Simulation summary

CH3OH adsorbate on Ru(10-15) predosed with 0.6 p-cymene per square nanometre (1.69 nm² cell, cymene: p-cymene) was studied in rev-vdW-DF2 (remark: the search may have missed a lower arrangement of the layer), where its net Bader charge of the adsorbate equals -0.02 e, its change in surface work function after adsorption equals -0.16 eV and its highest-frequency harmonic mode of the adsorbate equals 3163 cm^-1.

CH3OH adsorbed on Ir(211) precovered with 9.1 CO per nm² (1.09 nm² cell) was studied in rev-vdW-DF2, where its net Bader charge of the adsorbate equals 0.10 e, its change in surface work function after adsorption equals -0.29 eV and its highest-frequency harmonic mode of the adsorbate equals 3310 cm^-1.

H adsorbed on the Si-terminated (112) surface of tetragonal WSi2 with 12.1 preadsorbed F atoms per nm² (periodic surface cell of 1.24 square nanometres) was studied in rev-vdW-DF2 (remark: the surface itself rearranges; the layer has a lower arrangement that the search missed; the search may have missed a lower arrangement of the layer; may include a further rebuilding of the surface), where its net Bader charge of the adsorbate equals -0.60 e, its change in surface work function after adsorption equals -0.05 eV and its highest-frequency harmonic mode of the adsorbate equals 1776 cm^-1.